Simulation summary

crystal & space group & system & method & result \\
\hline
θ-CuGa2 & P4/mmm & - & DFT-PBEsol & calculated energy band gap 0.00 eV \\
Ge$_{3}$C & No. 156 & (11-20)-oriented surface, 3.6 Å slab & DFT-PBE & surface energy per unit area 0.32 J/m2 \\